DFT results

According to HSE06 hybrid DFT, cadmium at the aluminum position (CdAl) in monoclinic ordered Sc$_{0.125}$Al$_{0.875}$N (space group No. 8) (atomically ordered alloy, substitution at the 2a Wyckoff site, 4 neighbouring N atoms, average site–N distance 1.91 Å) (remark: a further charge may be stable; not checked against measurements) has a q$_{max}$ (stable charge states) of 0.00 e and a lower end of the stable charge-state range of -1 e. At the r2SCAN+rVV10 on rescaled r2SCAN geometries level, the argon interstitial (Ar$_{\mathrm{i}}$) in hexagonal ruthenium (space group No. 194) (preferred site, Ar with 4 neighboring Ru, referenced to gas-phase Ar) (remark: not checked against measurements; the small cell strains the interstitial, raising its energy) shows a solution energy E$_{sol}$ excluding zero-point energy of 14.06 eV and an E$_{sol}$ incl. r2SCAN ZPE of 14.14 eV. According to PBEsol on r2SCAN+rVV10 geometries, an unsupported r-HfO$_2$(111) film (R3, 5 cation layers) (indexed on a 5.1 × 5.1 × 5.1 Å cell, with 2 × (O replaced by 2 F) on each face per 44 Å² cell, faces named by its polarization as cut) (remark: not checked against measurements) has an E$_{rel}$ of the parent crystal (reference: bulk monoclinic P21/c) of 192.5 meV per cation. According to r2SCAN on r2SCAN+rVV10 geometries, an Al atom (in AlCl2; bonded to 2 Cl, and to 3 Cu of the surface) of the adsorbed product of the step AlCl3 → AlCl2* + Cl* on bare Cu(111) (coverage 1.14 per nm²) (remark: the product may have lower forms) has a ground-state Bader charge of Al of 1.99 e, a final-state Bader charge of Al, including the core-hole charge of 1.29 e and a Bader electron gain ΔN of the adsorbate in response to core ionization (overestimates the transferred charge) of 1.50. At the B2GP-PLYP-D3(BJ)//ωB97X-D3(BJ) level, the gas-phase dissociative electron attachment e⁻ + ScEt2(OH) → ScEt(OH) + C2H5⁻ (remark: not checked against measurements) shows a thermodynamic threshold (T = 0 K) of 3.12 eV. At the DFT (PBEsol) level, a 6-atom Mn cluster on bare RuO2(110) (lowest heaped or upright form) (remark: the slab's magnetism may be an artefact) shows a r$_{min}$(Mn-Mn) within the cluster of 2.25 Å, a closest contact with a surface O atom of 1.77 Å, a total Bader charge of the cluster of 3.93 e, a net Hirshfeld spin moment of the cluster of 1.9 μ_B and a cluster/support interaction energy with the isolated cluster kept at its adsorbed geometry (positive for attraction) of 15.89 eV. According to RPBE, a 3-atom Sn cluster on TiN(111), with a full layer of F in the places of the next N (lowest form found, unreacted with the surface) (remark: the same calculation in r2SCAN+rVV10 missed its lab check; an idealized termination) has an average binding energy per atom of the supported cluster, free-atom reference (positive = bound) of 1.72 eV. At the r2SCAN meta-GGA level, a Ga atom (bonded to 4 O; 2.93 Å from the defect) at an O vacancy holding one H (charge -1; as H on metal; the missing O was bonded to 1 In, 1 Ga and 1 Zn; nearest metals Zn at 1.7 Å, In at 1.9 Å, Ga at 2.3 Å, Ga at 2.6 Å and Ga at 3.1 Å) in am-InGaZnO$_4$ (remark: not checked against measurements; a learned potential made the glass; it may ionize in a larger cell; metals trap two of the electrons, and in HSE06 such forms are almost never as stable as charge +1; without the cell's charged background, about 0.2 eV higher per unit of positive charge; with the core hole its sign may differ) shows an initial-state ΔBE(Ga 1s) vs. the Ga mean in the defect-free film of 0.04 eV and an initial-state Ga 1s core-level shift (CLS) from the same atom's binding energy in the pristine structure of 0.07 eV. At the DD-r2SCAN level, the hydrogen interstitial neighboring vanadium at the silicon position in 4H-silicon carbide (ground-state configuration in each charge state) (remark: not checked against measurements) shows a relaxation volume in charge state 0 of 8.1 Å³, a biaxial strain coefficient of the formation energy, (001) plane, tensile strain positive, charge state q = 0 of -264 meV/%, a lowest slope of formation energy vs. tensile strain among defect orientations, uniaxial stress along [100], charge 0 of -111 meV/% and a strain derivative of the defect formation energy for uniaxial stress along [100] (tensile strain positive), charge state 0, maximum over defect orientations of -102 meV/%. At the r2SCAN meta-GGA level, Ta-doped β-Ga$_2$O$_3$ (C2/m, 8.33% of Ga sites substituted, 3.2×10²¹ cm⁻³) (uncharged dopants in a regular array, each next to 6 oxygen atoms, r2SCAN lattice as before doping, mirror-only site symmetry, SOC ignored) (remark: not checked against measurements; dopant states pin the Fermi level, so the carrier count is an estimate) shows a Ē(third-lowest majority-spin Ta d level, CB) − E$_{VBM}$ of 5.13 eV, a bottom of the third-lowest majority-spin Ta d level in the conduction band (above the valence band edge) of 5.08 eV, a top of the third-lowest majority-spin Ta d level in the conduction band (above the valence band edge) of 5.31 eV, a filling of the third-lowest conduction-band Ta d level (majority spin) of 0.0 % and a share on Ta of the third-lowest majority-spin Ta d level in the conduction band of 72 %. According to RPBE on r2SCAN geometries, Au-for-Ti substitution in amorphous Ti$_{38}$B$_{25}$N$_{37}$ (averaged over sites) (remark: not checked against measurements; a learned potential made the glass) has a ΔE$_{sub}$, reference: bulk Au, bulk Ti of 3.78 eV. According to RPBE, grain boundary diffusion of Mn along the Σ5 (310)[001] symmetric tilt grain boundary in fcc Ir (remark: the same calculation in r2SCAN missed its lab check) has an energy of substitutional Mn relative to the lowest-energy Mn configuration there of 0.00 eV and a relative stability of the Mn interstitial/interstitialcy (energy above the lowest-energy Mn state there) of 0.85 eV. According to PBEsol on HSE06 geometries, the vacancy-hafnium pair (VAl–HfAl) in corundum (alumina) (charge -1, spin 1/2, about C1 symmetry, nucleus: Al with 6 O at 1.84 to 1.99 Å, 1.99 Å from the atom with the most spin) (remark: the isotropic part lacks core polarization) has an isotropic ²⁷Al HFCC of -11.6 MHz and a ²⁷Al anisotropic hyperfine constant b (A∥ = a + 2b) of 0.49 MHz. At the DFT-LDA level, wurtzite AlN co-doped with Zn (16.7% of cation sites) and Zr (16.7% of cation sites) (-2% biaxially strained (0001) film, disorder represented by a single Al$_{32}$Zn$_8$Zr$_8$N$_{48}$ SQS, concerted polarization flip through the flat-layered hexagonal structure) (remark: not checked against measurements) shows a switching barrier E$_b$ of 420.7 meV per formula unit, an energy difference between the reversed and initial states at fixed dopant positions of -8.0 meV per formula unit and a switched charge density along c divided by two (P$_s$) of 131.5 μC cm⁻². According to RPBE//rev-vdW-DF2, the reaction TaCp2(NH)* → TaCp(NH)* + (Cp)* on N-terminated ε-TaN(10-11) (remark: this method puts whole depositions too far uphill) has a reaction energy at infinite separation of the adsorbed species of -0.75 eV. According to RPBE//r2SCAN+rVV10, the reaction CBr4(g) → CBr3* + Br* (dissociative adsorption; CBr3 goes to the Sb atom and Br to the Ga atom) at two bonded surface atoms (bare Ga and bare Sb) on clean GaSb(110) surface (1.58 nm² surface cell) (remark: not checked against measurements) has an E$_{ads}$ of the unreacted molecule (negative = bound) of 0.18 eV and a product energy referenced to the separated reactants of -1.02 eV.